According to ωB97M-V/SMD//B3LYP-D4, aqueous acidic Si–N hydrolysis in a silicon nitride cluster model (ring Si(OH)₂NH(SiH₂NH), site Si(OH)₂-NH, acid H₃O⁺) (associative pathway, 3 additional explicit waters, etchant concentration 1 mol/L) (remark: this method missed its lab check; in ωB97M-V/SMD it lies below a neighboring minimum, so is no barrier from that side) has a ΔG‡ of the second TS (Si–N scission with H transfer, 25 °C) measured from the separated reactants of -30.4 kJ/mol.
At the harmonic transition-state theory on RPBE//rev-vdW-DF2 level, the reaction cyclo[CH(Si)CHCHCHCH]* → (Cp)* + Si* on Co/Si-terminated CoSi(100) shows a log10(k_1/s⁻¹), forward step, T = 200 °C of 11.3, a log10(k_1/s⁻¹), forward step, T = 300 °C of 11.7, a log10(k_1/s⁻¹), forward step, T = 400 °C of 12.0 and a log10(k_rev/s⁻¹) at 300 °C, per site at unit coverages of 9.2.
At the r²SCAN on HSE06 geometries level, a vacancy of Ga next to interstitial H in zinc-blende GaAs in F-43m (charge -1, spin 1/2, about Cs symmetry, nucleus: As with 4 Ga at 2.45 to 2.49 Å, 4.16 Å from the atom with the most spin, mean of 2 alike) (remark: probably depends on the cell's size) shows a quadrupole coupling constant e²qQ/h of ⁷⁵As of 13.6 MHz and a site spin magnetisation (Voronoi-cell integration) of 0.040 electrons.
At the optB88-vdW//r²SCAN+rVV10 level, the reaction HfCp(NMe2)3 → C11H22HfN3* + H* (by C-H scission; HfCp(NMe2)3 = (cyclopentadienyl)tris(dimethylamido)hafnium) at a full inhibitor layer of pyridine (bound by pyridine → C5H4N* + ½ H2; 4.7 per nm²), less one molecule per cell, on clean copper (111) surface (A = 1.48 nm² per cell) (remark: not checked against measurements; a product has no bond to the surface, and might desorb) shows a reaction energy to the adsorbed products, relative to the separated reactants of 0.21 eV.
At the GGA-PBEsol level, t-phase ZrO₂ (space group P42/nmc) with 6.25 cation% Ge (on a (111) polar-phase template at -2% epitaxial strain, in its own energetically favored orientation, one Zr₃₀Ge₂O₆₄ quasirandom configuration) (remark: the same calculation in r2SCAN+rVV10 missed its lab check) shows a ΔE relative to the polar Pca2_1 film of -40.5 meV per formula unit.
According to PBEsol on rescaled r²SCAN geometries, a free-standing 0.44 nm diameter [001] nanowire of WSi2 in I4/mmm (9 atoms per repeat, as W3Si6, 300 K, current along the wire) (remark: not checked against measurements; partly reconstructed from the ideal cut) has a ballistic conductance G_b of 1.72 G₀, an area-specific ballistic conductance G_bal/A of 0.861 ×10¹⁵ S/m², a conductance per unit cross section relative to bulk in the ballistic limit of 5.71, an electrical conductivity normalized to the bulk value for the same constant relaxation time of 3.73 and a majority-spin fraction of the ballistic conductance of 32 %.
At the ωB97X-D3(BJ) level, gaseous Ta(CF3)F4⁺ (doublet, cation of: tetrafluoro(trifluoromethyl)tantalum) shows a Ta–C distance of 3.426 Å, a shortest centre–ligand Ta–F bond distance of 1.805 Å, a longest centre–ligand distance r_max(Ta–F) of 1.818 Å, a minimum bond angle θ(C–Ta–F) of 68 deg, a maximum bond angle θ(C-Ta-F) of 163 deg and a smallest F–Ta–F bond angle of 101 deg.
According to r²SCAN, a Ga atom (bonded to 4 O; to 5 O without the defect; 2.23 Å from the defect) at an O vacancy (charge +2; the missing O was bonded to 2 Ga and 2 Zn; nearest metals Ga at 2.2 Å, Ga at 2.4 Å, Zn at 2.5 Å, Zn at 2.7 Å and Ga at 3.0 Å) in Ga-Zn-O in the amorphous phase (Ga:Zn at. ratio 5:1) (remark: not checked against measurements; a learned potential made the glass; includes a lasting rearrangement of the glass; without the cell's charged background, about 0.2 eV higher per unit of positive charge; with the core hole its sign may differ) has an initial-state contribution to the Ga 1s binding energy shift from the average over Ga atoms in the defect-free film of 1.00 eV and a Ga 1s binding energy shift without final-state effects, relative to the same atom in the absence of the defect of 0.45 eV.
According to HISS + transition-state theory with r²SCAN prefactors, interstitial H in amorphous In-Zn oxide (In:Zn = 1:5) (remark: a learned potential made the glass; the activation energy is too high, to judge by measurements) has a standard deviation over samples of the activation energy of the defect's diffusivity at charge +1, 100 to 400 °C of 0.18 eV.
At the r²SCAN level, one N atom replacing one O atom in amorphous In-Ga-Zn oxide (In:Ga:Zn atomic ratio 10:1:1) (at an O site with original bond lengths of 1.84 and 1.86 Å (Ga–O) and 1.94 Å (Zn–O), E_F at the CBM, relative to ½N₂ and ½O₂) (remark: a learned potential made the glass; not checked against measurements, and a related check on crystals missed; one site in one model; includes a lasting rearrangement of the glass) shows a defect formation energy, q = +1 of 4.10 eV and a defect formation energy, q = -1 of 4.39 eV.
At the RPBE//r²SCAN+rVV10 level, the etch step *Hf + *OH + HCl(g) → *Hf-Cl + H2O(g) (HCl turning OH into H2O) on hydroxyl-terminated m-HfO₂(-111) with 2.3 terminal and 2.3 bridging OH groups per nm² (surface area of 1.31 nm² per cell) (remark: not checked against measurements; a better way to the gas may need less; other bonds change too) shows a reaction energy of the product desorption step of 2.05 eV.
At the r²SCAN level, the Ru_N defect in Mo₂N (dimolybdenum nitride) in I4₁/amd (remark: not checked against measurements; the host's order may not be its lowest; the perfect host can distort, which makes this less sure) shows a dissolution energy of Ru with bulk Ru and N₂ as reference states of 6.13 eV.
At the r²SCAN+rVV10 level, Ta(NtBu)(NEt2)3 adsorbed on amorphous InGaZnO4 with 6.9 OH per nm² (coverage 0.43 × 10¹⁴ cm⁻², molecular state) (remark: one small patch, and a learned potential made the glass; the surface is metastable, as it has a lower form; a bond of the surface opens) shows a shortest Ta_ads–O_surf bond distance of 2.16 Å, a shortest N_ads–Ga_surf bond distance of 1.97 Å, a shortest O-H···N hydrogen bond length, from surface H to acceptor N of 1.80 Å, a maximum adsorption-induced Ta–N bond length change of 0.330 Å, a maximum adsorption-induced C–N bond length change of 0.047 Å and a largest change in C-C bond length on adsorption of -0.012 Å.
At the r²SCAN level, Mn on Ti's site in C54 TiSi2 in Fddd (remark: not checked against measurements) shows a lowest eigenvalue of the elastic dipole tensor (positive for lattice expansion) of -6.3 eV, an intermediate eigenvalue of the elastic dipole tensor (positive for lattice expansion) of -5.8 eV and a largest principal value of the elastic dipole tensor (positive for lattice expansion) of -4.0 eV.
At the ωB97M-V/SMD//B3LYP-D4 level, the aqueous cleavage of the Si-N bond of Si(NH2)2(OH)-NHSiH3 (a cluster model of silicon nitride) by NH3 (3 further explicit waters, etchant at 1 mol/L, an alternative to the lowest path found, associative path) (remark: this method missed its lab check; ωB97M-V's Si-N barriers are far below those from measured etch rates) shows a Gibbs free energy of activation ΔG‡ at 25 °C for the greatest climb from the reactants or any previously reached minimum of 96.0 kJ/mol.
At the optB88-vdW//rev-vdW-DF2 level, the reaction Ti(N(CH3)2)2(C2H5)Cl* → Ti(N(CH3)2)2Cl* + C2H5* on Al-terminated γ-TiAl(110) (remark: this method puts whole depositions too far uphill) shows a surface reaction energy ΔE, each adsorbate in its own cell of -0.09 eV.